Calculated properties

With transition-state theory on r2SCAN+rVV10, we obtain for the reaction O-H* + O-Ge(OH)3* → (O)2Ge(OH)2* + H2O (condensation; following O-H* + GeCl4 → O-GeCl3* + HCl and then O-GeCl3* + H2O → O-GeCl2(OH)* + HCl and then O-GeCl2(OH)* + H2O → O-GeCl(OH)2* + HCl and then O-GeCl(OH)2* + H2O → O-Ge(OH)3* + HCl; the grafted Ge is bonded to one O of the surface) on a-SiO2 at a surface coverage of 4.1 OH/nm² (simulation cell of area 1.45 nm²) (remark: not checked against measurements; one patch of a glass that a learned potential made) a log10 of the rate constant of crossing the barrier in s⁻¹ (100 °C) of 4.6, a log10 of the rate constant of crossing the barrier in s⁻¹ (200 °C) of 6.1, a log10 of the rate constant of crossing the barrier in s⁻¹ (300 °C) of 7.1 and a log10 of the rate constant of crossing the barrier in s⁻¹ (400 °C) of 7.8.